crystal & space group & system & functional & remark & surface energy [J/m²] \\
\hline
Pt$_5$Co$_3$Fe$_2$(110) & P4/mmm & 7.6 Å film & HSE12 & doubtful: it includes the strain energy of another functional's geometry & 1.91 \\
Hf2RuGe2 & P4/mbm & (100) surface, 12.8 Å film & HSE06 & doubtful: it includes the strain energy of another functional's geometry & 2.13 \\
FeCo4 & I4/m & (110) surface, 4.4 Å film & r²SCAN & - & 2.84 \\
GaInCa$_3$(001) & Cmcm & 10.5 Å film & r2SCAN+D4 & - & 0.68 \\
NdO2 & C2/m & (010) surface, 6.0 Å film & PET-OMat-S+D3(BJ) (machine-learned potential) & - & 1.43 \\
Y2Te3 & Fddd & (001) surface, 12.9 Å film & PET-OMAD-S (machine-learned potential) & - & 0.42 \\
WTa$_2$B$_2$(100) & P4/mbm & 9.1 Å film & r2SCAN+SOC & - & 3.94 \\
Mo$_6$Ta(0001) & R$\bar{3}$m & 12.7 Å film & BEEF-vdW & doubtful: it includes the strain energy of another functional's geometry & 3.32 \\
Be3N2 & P63/mmc & (10-10) surface, 7.4 Å film & r2SCAN+D3(BJ)-ATM & - & 2.08 \\
Co$_4$ZrGe$_6$(001) & I$\bar{4}$2m & 4.3 Å film & SevenNet-l3i5 (machine-learned potential) & - & 1.15 \\
Co$_3$Rh$_2$(101) & I4/mmm & 7.7 Å film & r²SCAN & doubtful: it includes the strain energy of another functional's geometry & 2.37 \\
Pt$_3$Nb$_2$(001) & Immm & 14.2 Å film & PBEsol & - & 2.77 \\
GaIn$_2$Te$_3$(110) & I4/mmm & 9.1 Å film & PET-OMAD-S (machine-learned potential) & - & 0.22 \\
In$_2$CuAgS$_4$(100) & I$\bar{4}$2m & 5.6 Å film & HSE06 & - & 0.50 \\
Ta2NbW5 & I4/mmm & (100) surface, 11.3 Å film & r²SCAN & - & 3.20 \\
HfZrCoAs & P21/m & (100) surface, 9.9 Å film & HISS & doubtful: it includes the strain energy of another functional's geometry & 1.62 \\